Simulation summary

NbPt5 [Cmmm] was studied in DFT (r2SCAN), where its Nb 4d PDOS at EF (states/eV/Nb atom) equals 0.72 and its Pt 5d PDOS at EF (states/eV/Pt atom) equals 0.65. monoclinic NiZnGe2O6 [No. 15] was studied in r2SCAN+U, where its energy offset ΔE to the next same-spin valence band equals 0.00 eV. Within r2SCAN+rVV10 shifted to the HSE06 gap, trigonal SnCa2I6 [No. 162] is found to have an ordinary refractive index at 589 nm of 2.33 and a refractive index nc at 589 nm of 2.27. Hf2Nb3Si4 [P21/c] was studied in DFT (r2SCAN), where its density of states at the Fermi energy including spin-orbit interaction equals 0.32 per eV per atom and its cohesive energy including spin-orbit coupling equals 6.39 eV atom⁻¹. Within r2SCAN shifted to the HSE06 gap, monoclinic TaAlCa2O6 [No. 12] is found to have an index of refraction along b at a wavelength of 589 nm of 2.00, a principal refractive index at 589 nm (21° from a) of 2.00 and a refractive index at 589 nm at 14° to the c axis of 2.02. Within DFT (r2SCAN), hexagonal SnAuTi4C2 [No. 187] is found to have a mean Ti Bader volume of 9.6 Å³, a mean Au Bader volume of 24.2 Å³, a mean Sn Bader volume of 25.3 Å³ and a mean C Bader volume of 13.5 Å³. Within DFT (r2SCAN), orthorhombic Pt2IrFe [No. 65] is found to have a per-atom electron population of the occupied Fe(3d) states of 6.4, a barycentre of the filled part of the Fe 3d band referenced to the Fermi energy of -3.69 eV, a per-atom electron population of the occupied Ir(5d) states of 8.0, a barycentre of the filled part of the Ir 5d band referenced to the Fermi energy of -3.39 eV, a per-atom electron population of the occupied Pt(5d) states of 8.9 and a barycentre of the filled part of the Pt 5d band referenced to the Fermi energy of -4.05 eV. orthorhombic Eu2SrNa3Sb3 [No. 38] was studied in r2SCAN+rVV10, where its saturation magnetic polarisation Js equals 0.59 T. Within r2SCAN + SOC, monoclinic CuSrSbS3 [No. 11] is found to have a valence-band spin splitting Δv of 0.00 meV, a coefficient α of the SOC-induced valence-band spin splitting of 0.00 eV Å, a SOC-induced conduction-band spin splitting of 0.00 meV and a linear spin-splitting coefficient of the conduction band of 0.00 eV Å. Sr3Ga4Ge2 [C2/m] was studied in DFT (r2SCAN), where its mean imaginary part of the interband dielectric function from 800 to 2500 nm equals 12. Within DFT (r2SCAN), orthorhombic IrMgSr [No. 62] is found to have a volume-normalised absorption cross-section of a small spherical particle in water over 400–700 nm of 18 μm²/μm³ and a volume-normalised absorption cross-section of a small spherical particle in water over 700–1350 nm of 6.3 μm²/μm³. Within r2SCAN+rVV10, SrMgSe2 [R-3m] is found to have a cell volume per atom of 25.1 Å³/atom.